Computed values

B2 AuYb / GGA-PBEsol / product of λ and the phonons' mean square energy 13 meV² / logarithmic mean energy of the phonons that couple 7.0 meV
PbZnCa (P6_3mc) / GGA-PBEsol / product of λ and the phonons' mean square energy 28 meV² / logarithmic mean energy of the phonons that couple 10.3 meV
AgMgSb (F-43m) / GGA-PBEsol / product of λ and the phonons' mean square energy 34 meV² / logarithmic mean energy of the phonons that couple 9.1 meV
TcSc2Li (Fm-3m) / GGA-PBEsol / product of λ and the phonons' mean square energy 127 meV² / logarithmic mean energy of the phonons that couple 16.0 meV